First-principles data

According to r2SCAN, the (10-12) surface of trigonal CaZn2P2 (P-3m1, No. 164) (top layer P, then Zn, from the bulk band edges) has a CBM depth below vacuum of 3.4 eV. At the r2SCAN level, the (010) surface of monoclinic CuAlSeS (Cc, No. 9) (top layer AlSeS, then Cu, from the bulk band edges) shows an IP of 5.4 eV. According to r²SCAN with HSE06 band edges, V_{Cd} in tetragonal AgCd2GaS4 (I-42m, No. 121) (remark: further charges may be stable) has an unpaired-electron count n_unp at a net charge of +2 of 0.00, an unpaired-electron count n_unp at a net charge of 0 of 0.00, an unpaired-electron count n_unp at a net charge of -1 of 1 and an unpaired-electron count n_unp at a net charge of -2 of 0.00. At the HSE06 level, the (20-1) surface of monoclinic ordered SiSe0.5S1.5 (Cm, No. 8) (top layer S, then S and 2 Si, from the bulk band edges) shows a CBM depth below vacuum of 3.3 eV. At the r2SCAN level, dilute Hf_{Ti} in cubic Ti4ON3 (Pm-3m, No. 221) shows a solution energy at the solubility limit of 1.47 eV, a solute-induced volume change of 5.3 Å³ per solute atom and a strongest solute–vacancy binding energy among neighboring sites of 0.14 eV. At the DD-RSH-CAM level, interstitial H in LiNbO2 (R3m) shows a (0/+) defect level above the top of the valence band of 1.89 eV, a (0/+) defect level below the bottom of the conduction band of 0.75 eV, a (-/0) defect level above the top of the valence band of 2.01 eV and a (-/0) defect level below the bottom of the conduction band of 0.63 eV. At the r2SCAN level, the (Ti_{Mg}–Li_{Mg}) defect complex in magnesium oxide shows a binding energy of the complex for (Li_{Mg}–Ti_{Mg})^+ formed from Li_{Mg}^- + Ti_{Mg}^2+ (energy released on pairing) of 1.02 eV, a binding energy of the complex for (Li_{Mg}–Ti_{Mg})^0 formed from Li_{Mg}^- + Ti_{Mg}^+ (energy released on pairing) of 0.55 eV and a binding energy of the complex for (Li_{Mg}–Ti_{Mg})^- formed from Li_{Mg}^- + Ti_{Mg}^0 (energy released on pairing) of 0.09 eV. At the r2SCAN level, the (010) surface of Nb6O (C2/m) (ending in half a plane of Nb2O over 2 Nb) shows a vertical relaxation of surface oxygen (negative towards the centre of the slab) of -0.16 Å. At the r2SCAN level, the (001) surface of monoclinic AgAuP3 (C2/m, No. 12) (top layer half a plane of Ag, then P, from the bulk band edges) shows an IP of 4.9 eV. According to r²SCAN with HSE06 band edges, Ru_{C} in orthorhombic Si2(CN2)N2 (Aea2, No. 41) (atomic chemical potentials pinned by the products of host decomposition) has a defect formation energy at the valence band maximum (q = -4) of 22.61 eV. According to r²SCAN with HSE06 band edges, F_{S} in wurtzite-kesterite copper zinc silicon sulfide (2a position (0.62, 0.14, 0.99), optimal growth conditions for forming this defect) has a defect formation enthalpy with the Fermi energy at midgap of 1.88 eV. At the HSE06 level, Cl_{O} in monoclinic tantalum pentoxide (Cm, No. 8) (position 2a, x/a = 0.59, y/b = 0, z/c = 0.37) (remark: further charges may be stable) shows a (0/+) defect level above the top of the valence band of 4.29 eV and a (0/+) defect level below the bottom of the conduction band of 0.35 eV. At the r²SCAN with HSE06 band edges level, K-phase YSiO2N (C2/c) (remark: By its imaginary polar vibration the perfect crystal would distort at 0 K, and these numbers are for the undistorted form) shows a p-type doping limit above the VBM of 2.53 eV and an n-type pinning energy below the conduction band minimum of 1.70 eV. According to r²SCAN+rVV10, the (100) surface of tetragonal C4H6AgN3 (I-42d, No. 122) (top layer 2 H, then NH2 (out of C2NH2), 2 C, 2 C (out of C2NH2) and 2 H) has a vertical relaxation of surface hydrogen (negative towards the centre of the slab) of -0.33 Å. According to r²SCAN with HSE06 band edges, La_{Sr} in orthorhombic SrBiO2Br (Cmcm, No. 63) (remark: further charges may be stable) has a (0/+) defect level above the top of the valence band of 3.55 eV and a (0/+) defect level below the bottom of the conduction band of 0.70 eV. According to r2SCAN, the (110) surface of BaAuGa (P213) (ending in Ba over BaAuGa) has a direction-averaged surface stress (tensile positive) of 0.4 N/m.